First-principles data

Task: estimate the LAK on r2SCAN geometries result for a Zn atom (neighbours O at 1.95, 1.96 and 1.99 Å; nearest metal Zn at 2.86 Å; 1.92 Å from the defect) at an O vacancy (charge +1; the missing O was bonded to 1 Ga and 3 Zn; nearest metals Ga at 1.7 Å, Zn at 1.9 Å, Zn at 2.2 Å, Zn at 2.7 Å and Zn at 3.3 Å) in non-crystalline Ga-Zn oxide of metal composition Ga:Zn = 1:5 (remark: a learned potential made the glass; the structure isn't a minimum in HSE06; this form is never the stable one in HSE06).
Answer: integrated s spin density within the atom's PAW sphere 0.038 electrons, p-orbital spin population in the atom's PAW sphere 0.046 electrons and d-projected spin population within the atomic PAW sphere 0.007 electrons

Task: estimate the HSE06 on r2SCAN geometries result for a Ga atom (neighbours O at 1.82, 1.86, 1.86 and 1.86 Å; nearest metal Zn at 2.97 Å; 4.38 Å from the defect) at an O vacancy (charge +1; the missing O was bonded to 2 In and 1 Zn; nearest metals Zn at 1.9 Å, In at 2.2 Å, In at 2.5 Å, Zn at 2.8 Å and Zn at 3.1 Å) in amorphous InGaZnO4 (cooled at 270 K/ps) (remark: a learned potential made the glass; this form is never the stable one in HSE06).
Answer: integrated s spin density within the atom's PAW sphere 0.002 electrons, p-orbital spin population in the atom's PAW sphere 0.002 electrons and d-projected spin population within the atomic PAW sphere 0.001 electrons

Q: What does HSE06 on r2SCAN geometries give for an In atom (neighbours O at 2.05, 2.09, 2.13, 2.31 and 2.45 Å; nearest metal Zn at 2.96 Å; 5.03 Å from the defect) at an O vacancy (charge +1; the missing O was bonded to 2 In and 2 Zn; nearest metals In at 1.8 Å, Zn at 2.3 Å, In at 2.6 Å, Zn at 3.2 Å and Zn at 3.3 Å) in amorphous In-Zn oxide (In:Zn = 1:3) (remark: a learned potential made the glass; it may ionize in a larger cell; this form is never the stable one in HSE06)?
A: The integrated s spin density within the atom's PAW sphere is 0.002 electrons, the p-orbital spin population in the atom's PAW sphere is 0.001 electrons and the d-projected spin population within the atomic PAW sphere is 0.001 electrons.

Q: What does HSE06 on r2SCAN geometries give for an O atom (neighbours Ga at 1.82 Å (which has 4 O), Ga at 1.85 Å (3 O), Zn at 1.89 Å (4 O); 2.93 Å from the defect) at an O vacancy (charge +1; the missing O was bonded to 1 In and 2 Ga; nearest metals Ga at 1.7 Å, Ga at 2.2 Å, In at 2.5 Å, Ga at 3.1 Å and Ga at 3.4 Å) in a-In–Ga–Zn–O with cation ratio In:Ga:Zn = 1:4:1 (remark: a learned potential made the glass; this form is never the stable one in HSE06)?
A: The integrated s spin density within the atom's PAW sphere is 0.006 electrons and the p-orbital spin population in the atom's PAW sphere is 0.059 electrons.

Q: What does HSE06 on r2SCAN geometries give for a Ga atom (neighbours O at 1.91, 1.91, 1.91 and 1.92 Å; nearest metal Ga at 2.90 Å; 1.66 Å from the defect) at an O vacancy (charge +1; the missing O was bonded to 3 Ga; nearest metals Ga at 1.7 Å, Ga at 2.0 Å, Ga at 2.3 Å, Ga at 3.3 Å and Ga at 3.3 Å) in glassy Ga2O3 (remark: a learned potential made the glass; this form is never the stable one in HSE06)?
A: The integrated s spin density within the atom's PAW sphere is 0.034 electrons, the p-orbital spin population in the atom's PAW sphere is 0.047 electrons and the d-projected spin population within the atomic PAW sphere is 0.018 electrons.

Task: estimate the r²SCAN result for an O atom (neighbours Zn at 1.93 Å (which has 4 O), In at 2.14 Å (6 O), In at 2.15 Å (5 O); 5.01 Å from the defect) at an O vacancy holding two H (charge +1; as two H on metals; the missing O was bonded to 4 Zn; nearest metals Zn at 1.8 Å, Zn at 2.1 Å, Zn at 2.5 Å, Zn at 2.8 Å and Ga at 3.4 Å) in a-In–Ga–Zn–O with cation ratio In:Ga:Zn = 1:3:6 (remark: a learned potential made the glass; the structure isn't a minimum in HSE06; this form is never the stable one in HSE06).
Answer: integrated s spin density within the atom's PAW sphere 0.003 electrons and p-orbital spin population in the atom's PAW sphere 0.140 electrons

Q: What does HSE06 on r2SCAN geometries give for a Ga atom (neighbours O at 1.82, 1.82, 1.89 and 2.02 Å; nearest metal Zn at 2.84 Å; 4.64 Å from the defect) at an O vacancy holding one H (charge 0; as H on metal; the missing O was bonded to 2 Ga and 1 Zn; nearest metals Ga at 1.8 Å, Ga at 2.1 Å, Zn at 2.4 Å, Ga at 3.6 Å and Ga at 3.6 Å) in amorphous Ga-Zn oxide (Ga:Zn = 2:1) (remark: a learned potential made the glass; it may ionize in a larger cell; this form is never the stable one in HSE06)?
A: The integrated s spin density within the atom's PAW sphere is 0.009 electrons, the p-orbital spin population in the atom's PAW sphere is 0.005 electrons and the d-projected spin population within the atomic PAW sphere is 0.000 electrons.

Task: estimate the LAK on r2SCAN geometries result for a Ga atom (neighbours O at 1.83, 1.84 and 1.87 Å; nearest metal In at 2.95 Å; 1.89 Å from the defect) with the most spin in its sphere at an O vacancy holding one H (charge 0; as H on metal; the missing O was bonded to 1 In and 2 Ga; nearest metals Ga at 1.9 Å, In at 1.9 Å, Ga at 2.1 Å, Ga at 3.1 Å and Ga at 3.6 Å) in a-In–Ga–Zn–O with cation ratio In:Ga:Zn = 2:3:1 (remark: a learned potential made the glass; this form is never the stable one in HSE06).
Answer: integrated s spin density within the atom's PAW sphere 0.096 electrons, p-orbital spin population in the atom's PAW sphere 0.098 electrons and d-projected spin population within the atomic PAW sphere 0.006 electrons

Task: estimate the r²SCAN result for an In atom (neighbours O at 2.06, 2.08, 2.15, 2.31 and 2.35 Å; nearest metal Zn at 2.94 Å; 5.23 Å from the defect) at an O vacancy (charge +1; the missing O was bonded to 2 In and 3 Zn; nearest metals Zn at 1.9 Å, In at 2.2 Å, Zn at 2.4 Å, Zn at 2.6 Å and In at 2.6 Å) in amorphous In-Zn oxide (In:Zn = 1:1) (remark: a learned potential made the glass; it may ionize in a larger cell; this form is never the stable one in HSE06).
Answer: integrated s spin density within the atom's PAW sphere 0.003 electrons, p-orbital spin population in the atom's PAW sphere 0.001 electrons and d-projected spin population within the atomic PAW sphere 0.000 electrons

Q: What does r²SCAN give for an H atom (neighbours Ga at 1.56 Å (which has 3 O), Ga at 1.95 Å (3 O); nearest O at 2.52 and 2.66 Å) at an O vacancy holding one H (charge 0; as H on metal; the missing O was bonded to 2 Ga and 1 Zn; nearest metals Ga at 1.7 Å, Zn at 1.9 Å, Ga at 1.9 Å, Ga at 2.9 Å and Zn at 3.5 Å) in a-In–Ga–Zn–O with cation ratio In:Ga:Zn = 1:3:2 (remark: a learned potential made the glass; this form is never the stable one in HSE06)?
A: The integrated s spin density within the atom's PAW sphere is 0.028 electrons.

Q: What does HSE06 on r2SCAN geometries give for an In atom (neighbours O at 2.06, 2.10, 2.13, 2.14 and 2.36 Å; nearest metal In at 3.35 Å; 5.59 Å from the defect) at an O vacancy holding one H (charge 0; as H on metal; the missing O was bonded to 1 In, 1 Ga and 1 Zn; nearest metals Ga at 1.9 Å, In at 2.0 Å, Zn at 2.3 Å, In at 2.8 Å and Ga at 3.0 Å) in a-In–Ga–Zn–O with cation ratio In:Ga:Zn = 3:2:1 (remark: a learned potential made the glass; it may ionize in a larger cell; this form is never the stable one in HSE06)?
A: The integrated s spin density within the atom's PAW sphere is 0.003 electrons, the p-orbital spin population in the atom's PAW sphere is 0.001 electrons and the d-projected spin population within the atomic PAW sphere is 0.000 electrons.

Q: What does LAK on r2SCAN geometries give for an O atom (neighbours Ga at 1.84 Å (which has 5 O), Ga at 1.85 Å (3 O), Zn at 2.04 Å (5 O); 3.39 Å from the defect) at an O vacancy holding two H (charge +1; as H2; the missing O was bonded to 3 Ga; nearest metals Ga at 1.7 Å, Ga at 2.6 Å, Ga at 2.8 Å, Ga at 2.9 Å and Ga at 3.4 Å) in non-crystalline Ga-Zn oxide of metal composition Ga:Zn = 5:1 (remark: a learned potential made the glass; this form is never the stable one in HSE06)?
A: The integrated s spin density within the atom's PAW sphere is 0.007 electrons and the p-orbital spin population in the atom's PAW sphere is 0.070 electrons.